Compound & Space group & Case & Functional & Remark & Result \\
\hline
C$_{3}$H$_{9}$ClSi & P2$_{1}$/m, #11 & at 4 GPa & rVV10 & - & directionally averaged hole effective mass (harmonic mean) 1.413 m_e \\
GeBiS & C2/m, #12 & - & r²SCAN+rVV10 & - & average volume per atom 26.9 Å3/atom \\
Fe-Rh-In compound FeRh$_{2}$In & P4/mmm, #123 & spiral order, spins rotating in 120° steps & LDA & - & electronic DOS in a window of about ±0.4 eV centered on the Fermi energy 0.965 states/eV per atom; largest local magnetic moment (spin contribution) 3.192 Bohr magnetons; ΔE vs. the FM-start solution -46.36 meV per Fe atom \\
Pb$_{2}$Ti$_{4}$O$_{9}$F$_{2}$ & C2/m, #12 & +2% (010) biaxial strain & PBEsol & - & effective mass of electrons 1.52 m_e \\
CoVRhSe$_{4}$ (cobalt vanadium rhodium selenide) & Cm, #8 & - & r²SCAN & - & electronic DOS in a window of about ±0.2 eV centered on the Fermi energy 0.328 states/eV per atom; spin polarisation in the vicinity of the Fermi level 94.71 %; largest local magnetic moment (spin contribution) 1.749 Bohr magnetons \\
SiGeO4 & Cmmm & - & r²SCAN & - & calculated minimum direct band gap 3.917 eV \\
ordered In$_{0.5}$Sc$_{0.5}$BN$_{2}$ & I-42m, #121 & - & MACE-MPA-0 (machine-learned potential) & without LO-TO splitting & highest phonon wavenumber at q = 0 (without LO–TO splitting) 788 cm^-1 \\
Ga & R-3m & -0.75% biaxial strain in the (0001) plane & r²SCAN & - & electronic DOS in a window of about ±0.4 eV centered on the Fermi energy 0.216 states/eV per atom; mean in-plane normal stress in the tension-positive convention -0.969 GPa \\